Simulation summary

compound & symmetry & system & functional & remark & result & lab value \\
\hline
rhombohedral ScH$_{3}$ & R$\bar{3}$c, no. 167 & at p = 10 GPa & r2SCAN & - & volume per atom 8.7 Å^3/atom & - \\
trigonal Al$_{3}$B$_{3}$N$_{3}$SbP$_{2}$ & P31m, no. 157 & - & HSE06 & - & calculated E$_{gap}$ 1.33 eV & - \\
ScNi4Li & F-43m & - & PBEsol & - & density 6.394 g cm⁻³; mean nearest-neighbour distance 2.492 angstrom; cell length a 6.678 angstrom; average of the 16 shortest interatomic distances from the Li site 2.799 angstrom & - \\
orthorhombic Au$_{5}$Hf & Cmmm, no. 65 & - & r2SCAN & - & enthalpy of formation -0.27 eV per atom & - \\
MnAl & Pm-3m & +0.75% uniaxial strain along [111] & LDA & - & density of electronic states g(E) within roughly 0.2 eV on either side of the Fermi level 1.115 states/eV per atom; mean magnitude of the group velocity on the Fermi surface 2.657 10⁵ m/s; spin polarization near the Fermi level -82.23 %; highest spin magnetic moment among all atomic sites 1.727 Bohr magnetons; energy relative to the unstrained structure 0.585 meV per atom; σ$_{uniaxial}$ (tensile > 0) 2.138 GPa & unstrained MnAl (τ, P4/mmm): ordered moment = 1.94 μB (for Mn) \\
tetragonal Al$_{5}$Cu$_{3}$NiRh & P4mm, no. 99 & - & r2SCAN+rVV10 & - & density of electronic states g(E) within roughly 0.2 eV on either side of the Fermi level 0.296 states/eV per atom & - \\
TiPdNi4 & F-43m & +2.4% uniaxial strain along [001] & HSEsol & - & calculated E$_{gap}$ 0.00 eV & - \\
monoclinic Al$_{6}$NP$_{3}$As$_{2}$ & Pm, no. 6 & - & MS0 & - & orientationally averaged effective hole mass (harmonic average) 0.479 mₑ & - \\
cubic RuBiO$_{3}$ & Pm$\bar{3}$m, no. 221 & - & BEEF-vdW & - & optical reflectance for 589 nm light 46.22 %; n(589 nm) 1.862; optical constant k at λ = 589 nm 2.379; n(193 nm) 1.685; optical constant k at λ = 193 nm 2.108 & - \\
tetragonal Mo$_{2}$PbSrO$_{8}$ & I$\bar{4}$, no. 82 & +1.6% uniaxial strain parallel to [001] & RS-DDH & - & calculated E$_{g}$^dir 5.351 eV & - \\
CuGaSi2O6 & R3 & +2% biaxial strain in the (0001) plane, other dimensions held & r2SCAN & doubtful & orientationally averaged effective hole mass (harmonic average) 4.380 mₑ & - \\
tetragonal Bi$_{2}$Sc$_{2}$Rb$_{2}$S & I4/mmm, no. 139 & - & rVV10 & - & calculated E$_{gap}$ 0.00 eV & - \\